When NaScTiPbO6 [R3] is calculated with MACE-MPA-0 (machine-learned potential), the atomic volume is 12.6 A^3/atom. We ran r2SCAN meta-GGA on Mg3Zn3Y4Mn2 [I4/mmm] and found that its atomic volume is 22.0 A^3/atom.